Within r2SCAN+rVV10, InGeI3 (R-3) is found to have a modulus of rigidity (G) of 4 GPa and an E of 12 GPa.